DFT results

Task: estimate the ωB97M-V//ωB97X-D3(BJ) result for gaseous Ti(NH2)3 (name: triamidotitanium) (remark: a ground state's spin is unsure; spin-contaminated; more diffuse functions might bind the anion more; the ion is at best metastable).
Answer: proportion of Ti 3d character in the extra electron's orbital in the optimised anion structure 69 %, proportion of Ti 4s character in the extra electron's orbital in the optimised anion structure 24 % and root-mean-square radius of the excess electron's orbital at the optimized anion geometry 1.8 Å

Q: What does transition-state theory on RPBE//r2SCAN+rVV10 give for the reaction Si2H6(g) → SiH3* + SiH3* (dissociative adsorption; the two halves go to the two atoms of one dimer) at whichever two nearby dimer atoms give the lowest path (bare Si and bare Si) on clean Si(001)-2×1 at an in-plane strain of +1.5% (surface supercell of 2.44 nm²) (remark: r2SCAN+rVV10 missed its lab check on barriers; a lower path may exist)?
A: The log10 of the reaction rate per free site in s⁻¹ from the gas at 1 Torr and 400 °C is -3.5, the log10 of the reaction rate per free site in s⁻¹ from the gas at 1 Torr and 600 °C is -2.3, the log10 of the reaction rate per free site in s⁻¹ from the gas at 1 Torr and 800 °C is -1.4 and the log10 of the reaction rate per free site in s⁻¹ from the gas at 1 Torr and 1000 °C is -0.8.

Task: estimate the HSE06 on r2SCAN geometries result for an O atom (bonded to 2 In and 1 Zn; 2.58 Å from the defect) at interstitial H (charge -1; as H on metal; nearest metals In at 2.1 Å, In at 2.2 Å, In at 2.2 Å, In at 2.9 Å and Zn at 2.9 Å) in a-In–Ga–Zn–O with cation ratio In:Ga:Zn = 5:1:6 (remark: such values missed their lab check; a learned potential made the glass; usually not the lowest form at this charge).
Answer: C_Q (e²qQ/h) of ¹⁷O 4.00 MHz

Q: What does DFT-HSE06 give for nitrogen incorporated in place of oxygen in an amorphous In-Zn-O network (In-to-Zn ratio of 1 to 5) (O site, originally CN = 4 with r(Zn–O) = 2.08, 2.08 Å and r(In–O) = 2.20, 2.31 Å) (remark: a learned potential made the glass; not checked against measurements, and a related check on crystals missed; a single hole may be bound too weakly; one site in one model)?
A: The (+/0) CTL below the CBM is 0.59 eV, the (0/−) CTL below the CBM is 0.86 eV, the (+/0) CTL above the VBM is 1.50 eV and the (0/−) CTL above the VBM is 1.23 eV.

Task: estimate the optB88-vdW//rev-vdW-DF2 result for the reaction AlH3(N(CH3)3)* → AlH2(N(CH3)3)* + H* on Al-terminated θ-CuAl2(001) precovered with 1.1 acac per nm² (1.83 nm² cell, acac: acetylacetonate) (remark: the same calculation in rev-vdW-DF2 missed its lab check on clean surfaces' barriers; the clean surface's cell may differ in width).
Answer: transition-state energy relative to that on the clean surface, both referenced to the gas phase -0.01 eV

Task: estimate the LAK on r2SCAN geometries result for a Ga atom (neighbours O at 1.84, 1.91, 1.97 and 2.01 Å; H at 1.71 Å; nearest metal Ga at 2.85 Å; 1.71 Å from the defect) at an O vacancy holding two H (charge +2; as one H on metal and a hydroxyl; the missing O was bonded to 3 Ga; nearest metals Ga at 1.8 Å, Ga at 1.9 Å, Ga at 2.4 Å, Ga at 3.1 Å and Ga at 3.5 Å) in Ga2O3 in the amorphous state (remark: such values missed their lab check; a learned potential made the glass; the sign means little, as η is near 1).
Answer: ⁷¹Ga NMR quadrupolar coupling parameter C_Q 14.1 MHz and EFG tensor asymmetry 1

Q: What does r2SCAN+rVV10 with HSE06 band edges give for C on W's site in 2H-WSe2 [P63/mmc] (with the pure elements as reservoirs) (remark: not checked against measurements)?
A: The formation energy for E_F in the middle of the band gap is 7.08 eV and the favoured charge state with the Fermi energy at the middle of the band gap is -1 e.

Task: estimate the ωB97X-D3(BJ) result for gaseous GeCl3(OH)⁺ (doublet, cation of: trichloro(hydroxy)germane).
Answer: zero-point vibrational energy (ZPVE) 0.491 eV, ω_min (harmonic) 96 1/cm and ω_max (harmonic) 3821 1/cm

Task: estimate the HSE06 (relaxed in HSE06) result for nitrogen incorporated in place of oxygen in an amorphous In-Zn-O network (In-to-Zn ratio of 2 to 1) (O site, d(O–In) = 2.09, 2.22, 2.25 Å and d(O–Zn) = 2.47 Å in the defect-free cell) (remark: a learned potential made the glass; not checked against measurements, and a related check on crystals missed; the RPA puts such levels lower in energy; one site in one model; includes a lasting rearrangement of the glass).
Answer: (+/−) CTL below the CBM -0.03 eV

Q: What does HISS give for interstitial H in amorphous In-Ga-Zn oxide (In:Ga:Zn = 1:3:2) (168-atom sample no. 6) (remark: a learned potential made the glass; not checked against measurements)?
A: The conduction band minimum minus the (+1/-1) transition level from the lowest formation energy over sites in each charge state (only the hydride included for -1) is -0.15 eV and the E_CBM − ε(+1/-1), each charge state in its own ground-state site is 0.03 eV.

Task: estimate the r2SCAN+rVV10 result for charge-compensated La/Ce co-doped polar orthorhombic HfO2 (Pca2_1) with La on 12.5% and Ce on 6.25% of cation sites and vacancies on 3.12% of O sites (fully relaxed Hf26La4Ce2O62 supercell, one special quasi-random structure) (remark: not checked against measurements; the polar phase is strongly distorted).
Answer: polycrystalline bulk modulus in the Hill approximation 206 GPa and shear modulus (Voigt–Reuss–Hill average) 91 GPa

Q: What does optB88-vdW//rev-vdW-DF2 give for the CH3Cl* → CH3* + Cl* step on the Al-terminated γ-TiAl(110) slab (remark: not checked against measurements)?
A: The reaction energy at infinite separation of the adsorbed species is -1.34 eV.